Crystal  Symmetry  Case  Functional  HSE06 BTE lattice thermal conductivity κ$_L$ in the best-conducting direction at room temperature [W m-1 K-1]  Isotopically pure mean κ$_L$ at room temperature (HSE06, BTE) [W m-1 K-1]  Fraction of the scattering of heat-carrying phonons arising from four-phonon (4ph) processes in an HSE06 Boltzmann transport calculation at room temperature [%]  Λ$_{50}$ at room temperature (phonon BTE, HSE06) [nm]  κ$_{ph}$(300 K) along a from HSE06 Boltzmann transport calculations [W m-1 K-1]  b-axis lattice thermal conductivity at room temperature (HSE06, phonon BTE) [W m-1 K-1]
GeAs$_2$  Pbam  temperature: 300  HSE06+D3  23.22  9.84  7.0  45.0  3.28  1.68